Calculated properties

a-In-Si-O (In:Si = 14:1) containing an H_i defect, charge +1, as a hydroxyl whose O is bonded to In at 2.18 Å, In at 2.18 Å, In at 2.27 Å, with the next O 1.41 Å from H
functional: r²SCAN
remark: a learned potential made the glass; this method's wavenumbers just missed their lab check
ν_O-H (harmonic): 2042 1/cm
O–H bond distance: 1.057 Å
net Bader charge of H: 0.64 e

a-In-Si-O (In:Si = 5:1) containing an H_i defect, charge +1, as a hydroxyl whose O is bonded to In at 2.08 Å, In at 2.14 Å, with the next O 1.71 Å from H
functional: r²SCAN
remark: a learned potential made the glass; this method's wavenumbers just missed their lab check
ν_O-H (harmonic): 3378 1/cm
O–H bond distance: 0.982 Å
net Bader charge of H: 0.64 e

amorphous indium hafnium zinc oxide (In:Hf:Zn = 3:1:2 in atomic ratio) with interstitial hydrogen, charge +1, as a hydroxyl whose O is bonded to Zn at 2.01 Å, Zn at 2.02 Å, Zn at 2.09 Å, with the next O 2.61 Å from H
functional: r²SCAN
remark: a learned potential made the glass; this method's wavenumbers just missed their lab check
ν_O-H (harmonic): 3693 1/cm
O–H bond distance: 0.969 Å
net Bader charge of H: 0.58 e

interstitial H in amorphous In-Sn-Zn oxide (In:Sn:Zn = 1:1:1), charge +1, as a hydroxyl whose O is bonded to Sn at 2.13 Å, Sn at 2.24 Å, In at 2.56 Å, with the next O 2.09 Å from H
functional: r²SCAN
remark: a learned potential made the glass; this method's wavenumbers just missed their lab check
ν_O-H (harmonic): 3597 1/cm
O–H bond distance: 0.975 Å
net Bader charge of H: 0.60 e

a-In-Ta-O (In:Ta = 5:1) containing an H_i defect, charge -1, as a hydroxyl whose O is bonded to In at 2.23 Å, In at 2.33 Å, In at 2.35 Å, with the next O 1.69 Å from H
functional: r²SCAN
remark: a learned potential made the glass; this method's wavenumbers just missed their lab check
ν_O-H (harmonic): 3132 1/cm
O–H bond distance: 0.995 Å
net Bader charge of H: 0.61 e